First-principles data

HfO2 (space group P21/c), baddeleyite structure, axes a < b < c, β = 100°, in tension along [10-1], other stresses relaxed by DFT-r2SCAN => d(Hf–O) of the most stretched bond at tensile strain ε = 10% 2.313 Å, d(Hf–O) of the most stretched bond at tensile strain ε = 10.4% 2.336 Å, d(Hf–O) of the most stretched bond at tensile strain ε = 11.2% 2.390 Å, d(Hf–O) of the most stretched bond at tensile strain ε = 12.5% 2.550 Å